First-principles data

## 4H-SiC (P63mc), Al on Si's site next to Sc on Si's site, in its lowest form at each charge
DD-r2SCAN results
remark: the spin is unsure; not checked against measurements
acceptor ionization energy (0/-): 0.51 eV
linear pressure coefficient of ε(0/-1) − E_VBM: 3 meV/GPa
pressure coefficient of the depth of the (0/-1) charge transition level below the conduction band edge: 0 meV/GPa

## CaF2 (Fm-3m), Na on Ca's site next to interstitial H, in its lowest form at each charge
r2SCAN meta-GGA results
remark: one charge would lose its carrier to a band; not checked against measurements
E(+/0) - E_VBM: -0.19 eV
linear pressure coefficient of ε(+1/0) − E_VBM: -15 meV/GPa
pressure coefficient of the depth of the (+1/0) charge transition level below the conduction band edge: 82 meV/GPa

## HfSiO₄ (I4₁/amd), defect pair of a boron dopant on a silicon site and a phosphorus dopant on a silicon site, charge-state-specific ground-state geometry
DD-r2SCAN results
remark: the pair may not be bound; not checked against measurements
E(0/2-) - E_VBM: 6.95 eV
linear pressure coefficient of ε(0/-2) − E_VBM: 24 meV/GPa
pressure coefficient of the depth of the (0/-2) charge transition level below the conduction band edge: 1 meV/GPa

## cubic Y₂O₃ (Ia-3), defect pair of an aluminum dopant on an yttrium site and a hafnium dopant on an yttrium site, charge-state-specific ground-state geometry
DD-r2SCAN results
remark: not checked against measurements
acceptor ionization energy (0/-): 6.36 eV
linear pressure coefficient of ε(0/-1) − E_VBM: 80 meV/GPa
pressure coefficient of the depth of the (0/-1) charge transition level below the conduction band edge: -51 meV/GPa